Simulation summary

monoclinic SnGeP₂O₈ [No. 12] was studied in r²SCAN, where its P–O nearest-neighbor distance equals 1.51 Å, its Ge–O nearest-neighbor distance equals 1.83 Å and its Sn–O nearest-neighbor distance equals 2.52 Å.
hexagonal cerium thorium silicide (Ce₂ThSi₆) [No. 191] was studied in r²SCAN, where its nearest-neighbour spacing d(Si–Si) equals 2.35 Å, its Ce–Si nearest-neighbor distance equals 3.15 Å and its Th–Si nearest-neighbor distance equals 3.16 Å.
Within r²SCAN, orthorhombic Sr-Ni-Cu-Al compound Sr₂NiCuAl₄ [No. 38] is found to have a Ni–Al nearest-neighbor distance of 2.45 Å, a Cu–Al nearest-neighbor distance of 2.50 Å, a Sr–Ni nearest-neighbor distance of 3.07 Å and a Sr–Cu nearest-neighbor distance of 3.13 Å.
Within r2SCAN+U, monoclinic Fe₃B₇O₁₄ [No. 9] is found to have a B–O nearest-neighbor distance of 1.36 Å and a Fe–O nearest-neighbor distance of 1.84 Å.